Q: What does M06-SX give for ZnGa$_{6}$Al [P4/mmm] (under 10 GPa pressure)?
A: The density of states N(E) averaged over approximately E$_{F}$ ± 0.2 eV is 0.254 states/eV per atom.

Q: What does LDA give for Ag$_{2}$MoBr$_{6}$ [R$\bar{3}$] (+1% uniaxial strain parallel to [11$\bar{2}$0])?
A: The density of states N(E) averaged over approximately E$_{F}$ ± 0.2 eV is 0.525 states/eV per atom, the spin polarization near the Fermi level is 99.82 % and the largest local spin magnetic moment μ$_{spin}$ is 1.729 Bohr magnetons.